Within PBE+rVV10L, CuZn2GaS4 (I-42m) (+2% uniaxial strain along [001]) is found to have a directionally averaged hole effective mass (harmonic mean) of 0.417 m₀.

Within DFT (r2SCAN), monoclinic ordered Ga$_{0.5}$Al$_{0.5}$P$_{0.25}$As$_{0.75}$ (#8) (+2% [100] uniaxial strain) is found to have a directionally averaged hole effective mass (harmonic mean) of 0.214 m₀, a total energy per atom referenced to zero strain of 3.752 meV/atom and an axial stress under uniaxial loading (tensile positive) of 2.799 GPa.

Pb2LaNbO6 (Pmm2) (-3% uniaxial strain along [001]) was studied in DFT-PBE (remark: doubtful), where its directionally averaged hole effective mass (harmonic mean) equals 0.942 m₀.

Within DFT-PBEsol, orthorhombic AlGa$_{2}$N$_{3}$ (#71) (+0.5% [001] uniaxial strain) is found to have a directionally averaged hole effective mass (harmonic mean) of 0.592 m₀, a total energy per atom referenced to zero strain of 0.231 meV/atom and an axial stress under uniaxial loading (tensile positive) of 2.104 GPa.

wurtzite GaN (P63mc) (+3% biaxial strain in the (0001) plane) was studied in GLLB-SC, where its directionally averaged hole effective mass (harmonic mean) equals 0.368 m₀. In the lab, unstrained GaN (P63mc) shows a hole mass of 0.6 m_e (density-of-states).

phenacite-type trigermanium tetranitride was studied in DFT-PBE (remark: doubtful), where its directionally averaged hole effective mass (harmonic mean) equals 6.295 m₀.

monoclinic ordered MoSe$_{0.25}$Te$_{1.75}$ (#6) ((001)-plane biaxial strain: +3%, cell clamped out of plane) was studied in rev-vdW-DF2 (remark: doubtful), where its directionally averaged hole effective mass (harmonic mean) equals 1.420 m₀ and its total energy per atom referenced to zero strain equals 20.74 meV/atom.

BaSrTi2O6 (Amm2) (+3% biaxial strain in the (001) plane) was studied in DFT-PBE (remark: doubtful), where its directionally averaged hole effective mass (harmonic mean) equals 1.179 m₀.

Within DFT-PBE, tetragonal zirconium oxide sulfide (#129) is found to have a directionally averaged hole effective mass (harmonic mean) of 0.480 m₀.

tetragonal ordered SrHf$_{0.5}$Ti$_{0.5}$O$_{3}$ (#123) was studied in mBJ (remark: doubtful), where its directionally averaged hole effective mass (harmonic mean) equals 1.504 m₀.

Within DFT-PBEsol, trigonal ordered Ga$_{0.5}$Al$_{0.5}$As (#156) (biaxial ε$_{∥}$ = +1.2%, (0001) plane) is found to have a directionally averaged hole effective mass (harmonic mean) of 0.164 m₀.

SnGeSi2O8 (Pm) was studied in DFT-PBE, where its directionally averaged hole effective mass (harmonic mean) equals 1.440 m₀.

MgZnGe2O6 (R3) was studied in DFT-PBE, where its directionally averaged hole effective mass (harmonic mean) equals 2.029 m₀.

Within DFT-PBE, elpasolite InKCs$_{2}$F$_{6}$ (under +4.5% shear between [110] and [001]) (remark: doubtful) is found to have a directionally averaged hole effective mass (harmonic mean) of 6.819 m₀.

Within DFT (LDA), monoclinic lithium tellurite (#9) (biaxial ε$_{∥}$ = +0.5%, (100) plane) (remark: doubtful) is found to have a directionally averaged hole effective mass (harmonic mean) of 2.329 m₀.

Within DFT-PBE, InSc2AlN4 (P-4m2) (-0.75% uniaxial strain along [100]) (remark: doubtful) is found to have a directionally averaged hole effective mass (harmonic mean) of 1.089 m₀.

cubic SnTiCa$_{2}$O$_{6}$ (#225) was studied in DFT-PBE (remark: doubtful), where its directionally averaged hole effective mass (harmonic mean) equals 1.103 m₀.

Within DFT-PBE, hexagonal Sc$_{2}$Zn$_{2}$O$_{5}$ (#194) is found to have a directionally averaged hole effective mass (harmonic mean) of 0.861 m₀.

Within PBE+D3, cubic ordered Sn$_{0.75}$Si$_{0.25}$C (#215) ((001)-plane biaxial strain: +1.6%, cell clamped out of plane) is found to have a directionally averaged hole effective mass (harmonic mean) of 0.513 m₀, a total energy per atom referenced to zero strain of 7.475 meV/atom and a mean in-plane stress σ$_{∥}$ (positive = tensile) of 4.898 GPa.

Within DFT-PBE, a sheet of GeBiSbTe4 (+4% uniaxial strain in its plane, at right angles to a shortest lattice vector) is found to have a directionally averaged hole effective mass (harmonic mean) of 0.484 m₀, a total energy per atom referenced to zero strain of 8.674 meV/atom and a uniaxial stress (tension positive) of 3.048 N/m.

Within DFT (r2SCAN), Ta2O5 (Cm) (+1.5% shear strain between [010] and [001]) is found to have a directionally averaged hole effective mass (harmonic mean) of 2.242 m₀, a total energy per atom referenced to zero strain of 0.560 meV/atom and a shear stress component of 0.922 GPa.

PbCaHf2O6 (P4/mmm) (at 3 GPa) was studied in LAK (remark: doubtful), where its directionally averaged hole effective mass (harmonic mean) equals 0.572 m₀.

monoclinic BiSbS$_{3}$ (#8) was studied in PBE+D3(BJ), where its directionally averaged hole effective mass (harmonic mean) equals 0.362 m₀.

β-anhydrous magnesium chloride (#164) (biaxial ε$_{∥}$ = +0.5%, (0001) plane) was studied in DFT-PBEsol, where its directionally averaged hole effective mass (harmonic mean) equals 1.265 m₀.

Within AM05, rutile titanium(IV) oxide is found to have a directionally averaged hole effective mass (harmonic mean) of 2.723 m₀. Experiment gives TiO2 (anatase, I41/amd) a hole mass of 0.8 m_e.

LiSrLaHf3O9 (P3m1) was studied in DFT-PBEsol, where its directionally averaged hole effective mass (harmonic mean) equals 1.562 m₀.

Within PBE+D3(BJ), NaSbTe2 (R-3m) (+1.2% uniaxial strain along [0001]) is found to have a directionally averaged hole effective mass (harmonic mean) of 0.496 m₀, a total energy per atom referenced to zero strain of 0.558 meV/atom and an axial stress under uniaxial loading (tensile positive) of 0.389 GPa.

tetragonal SnAl$_{2}$BaO$_{6}$ (#121) was studied in revTPSS, where its directionally averaged hole effective mass (harmonic mean) equals 0.983 m₀.

Zn4SSe2Te (I-4) was studied in DFT-PBE, where its directionally averaged hole effective mass (harmonic mean) equals 0.232 m₀, its shear modulus (VRH average) equals 26.81 GPa, its polycrystalline Young's modulus (Hill) equals 69.27 GPa, its elastic modulus C$_{11}$ equals 78.41 GPa and its elastic modulus C$_{12}$ equals 43.99 GPa.

GeZnO2 (P3m1) (on the lattice of CdZnO2) was studied in DFT (LDA), where its directionally averaged hole effective mass (harmonic mean) equals 1.202 m₀.

Within DFT (r2SCAN), orthorhombic germanium(IV) oxide (#56) (biaxial ε$_{∥}$ = +3%, (001) plane) (remark: doubtful) is found to have a directionally averaged hole effective mass (harmonic mean) of 2.605 m₀.

Within DFT (LDA), rhombohedral AlBN$_{2}$ (#160) (remark: doubtful) is found to have a directionally averaged hole effective mass (harmonic mean) of 0.722 m₀.